Simulation summary

With PET-OMat-S (machine-learned potential), we obtain for Pt8In2Se (P4/mmm, #123) (remark: without LO-TO splitting) a highest optical phonon frequency at Γ of 172 1/cm. Calculations on Heusler VFe2Al (-1% biaxial strain in the (110) plane) with DFT-PBE (remark: without LO-TO splitting) yield a highest optical phonon frequency at Γ of 389 1/cm. With PET-OMat-S (machine-learned potential), we obtain for CuAu-I ordered InGaAs2 (P-4m2, #115) (+3% uniaxial strain along [110]) (remark: without LO-TO splitting) a highest optical phonon frequency at Γ of 224 1/cm. With PET-OMat-S (machine-learned potential), we obtain for MnAl3 (Pm-3m, #221) (remark: without LO-TO splitting) a highest optical phonon frequency at Γ of 357 1/cm.